Computed values

cubic Ge(100) grown on chalcopyrite MgGeP2(001)
functional: r²SCAN+rVV10 with dielectric-dependent hybrid r²SCAN band edges
remark: this method missed its lab check
valence offset (film less substrate): 1.20 eV
conduction offset (film less substrate): -0.45 eV

cubic ZnS(110) grown on tetragonal BaMoO4(001)
functional: r²SCAN+rVV10 with HSE06 band edges
valence offset (film less substrate): 2.50 eV
conduction offset (film less substrate): 0.38 eV

perovskite CaSnO3(010) grown on orthorhombic Mg2SiO4(101)
functional: r²SCAN+rVV10 with HSE06 band edges
valence offset (film less substrate): -0.41 eV
conduction offset (film less substrate): -2.98 eV

tetragonal TlInTe2(211) grown on cubic AlSb(110)
functional: r²SCAN+rVV10 with HSE06 band edges
valence offset (film less substrate): -0.07 eV
conduction offset (film less substrate): -0.71 eV

chalcopyrite-type CuPN2(101) grown on tetragonal FeF2(001)
functional: r²SCAN+rVV10 with HSE06 band edges
valence offset (film less substrate): 0.00 eV
conduction offset (film less substrate): -0.43 eV

orthorhombic BaPdS2(010) grown on C-type Lu2O3(110)
functional: r²SCAN+rVV10 with HSE06 band edges
valence offset (film less substrate): 1.83 eV
conduction offset (film less substrate): -2.68 eV

P42/mmc PtS(101) on Cmc21 Cs2S3(010)
functional: r²SCAN+rVV10 with HSE06 band edges
valence offset (film less substrate): 0.17 eV
conduction offset (film less substrate): -0.68 eV

zircon-type YVO4(100) grown on cubic Ar(111)
functional: r²SCAN+rVV10 with HSE06 band edges
valence offset (film less substrate): 2.35 eV
conduction offset (film less substrate): -3.61 eV

P42/nmc ZrO2(100) on Ia-3 Tm2O3(110)
functional: r²SCAN+rVV10 with HSE06 band edges
remark: 4f levels left out
valence offset (film less substrate): 0.14 eV
conduction offset (film less substrate): 0.19 eV

cubic InSb(110) grown on orthorhombic PtO2(110)
functional: r²SCAN+rVV10 with HSE06 band edges
valence offset (film less substrate): 1.12 eV
conduction offset (film less substrate): -0.91 eV

tetragonal CuInS2(110) grown on tetragonal ZnSnP2(110)
functional: r²SCAN+rVV10 with HSE06 band edges
remark: not checked against measurements
valence offset (film less substrate): -0.18 eV
conduction offset (film less substrate): -0.70 eV

tetragonal ZnSnP2(100) grown on chalcopyrite MgGeP2(001)
functional: r²SCAN+rVV10 with dielectric-dependent hybrid r²SCAN band edges
remark: not checked against measurements
valence offset (film less substrate): 0.41 eV
conduction offset (film less substrate): -0.07 eV

orthorhombic Ag2SiO3(001) grown on rhombohedral B(10-11)
functional: r²SCAN+rVV10 with HSE06 band edges
valence offset (film less substrate): -1.49 eV
conduction offset (film less substrate): -1.52 eV

tetragonal CuGaSe2(110) grown on cubic AlAs(110)
functional: r²SCAN+rVV10 with dielectric-dependent hybrid r²SCAN band edges
valence offset (film less substrate): 0.39 eV

I41/amd TiO2(101) on P-3m1 Ge2Sb2Te5(0001)
functional: r²SCAN+rVV10 with HSE06 band edges
valence offset (film less substrate): -3.53 eV
conduction offset (film less substrate): -0.27 eV

P21/m HfS3(001) on F-43m AlAs(110)
functional: r²SCAN+rVV10 with HSE06 band edges
valence offset (film less substrate): -0.72 eV
conduction offset (film less substrate): -0.76 eV